{"formula": "cubic Y2O3", "case": "In substitutional on Y (In_Y) (site 1 of 2), 1/16 substitution", "xc": "LAK", "remark": "doubtful: it includes the strain energy of another functional's geometry", "substitution energy [eV]": 5.05}